DFT results

Task: estimate the TASK result for GeSe2 (I-42d, tetragonal) (under biaxial strain of +0.8% in the (001) plane).
Answer: electron effective mass 0.82 mₑ

Task: estimate the LDA result for TaPt2S3Se3 (P3m1, trigonal) (remark: doubtful: it includes the strain energy of another functional's geometry).
Answer: ΔH_f -0.6 eV atom⁻¹

Q: What does vdW-DF2 give for Mo2V2S3Te5 (P3m1, trigonal)?
A: The cell volume per atom is 26 Å³/atom.

Task: estimate the PBEsol result for KFeO3 (Pm-3m, cubic) (spiral order, spins rotating in 120° steps).
Answer: magnetization M 0.0 μB/atom

Q: What does r2SCAN give for Ag2InGaS4 (P-3m1, trigonal)?
A: The bulk modulus K is 67 GPa.

Task: estimate the rigid-ion Morse (force field) result for Sr3Al2O6 (I4/mmm, tetragonal).
Answer: Voigt–Reuss–Hill shear modulus 35.82 GPa, polycrystalline Young's modulus (Hill) 97.72 GPa, c11 157.9 GPa, c12 154.1 GPa, c13 64.43 GPa and c33 202.2 GPa

Q: What does mBEEF give for Ca8Te3SeCl8 (C2/m, monoclinic) (remark: doubtful: it includes the strain energy of another functional's geometry)?
A: The ΔH_f is -2.1 eV atom⁻¹.

Task: estimate the HSE06 result for SiGe (P-4m2, tetragonal) (+1.5% (100) biaxial strain, out-of-plane dimension fixed).
Answer: mean NN distance 2.411 Å, shortest Ge–X distance (X in the first shell) 2.419 Å and distance from Ge to its farthest first-shell neighbor 2.466 Å

Q: What does HISS give for Sn4SSe6Te (P3m1, trigonal) (uniaxially strained by +4.5% along [11-20])?
A: The computed band gap E_g is 0.0 eV.

Q: What does PBEsol give for CoAs (P6_3/mmc, hexagonal)?
A: The DOS near E_F (about ±0.2 eV) is 0.623 states/eV per atom and the Fermi velocity averaged over the Fermi surface is 4.865 10⁵ m/s.

Task: estimate the PBEsol+DMFT result for alpha-Ti (P6_3/mmc, hexagonal) (under biaxial strain of +0.5% in the (11-20) plane).
Answer: highest long-lived on-site d-electron moment in the paramagnetic (PM) phase 0.158 Bohr magnetons, max. instantaneous d moment 1.680 Bohr magnetons and QP mass enhancement 1.218

Task: estimate the PBEsol+DMFT result for RhPd2Pt2 (C2/m).
Answer: computed band gap E_g 0.0 eV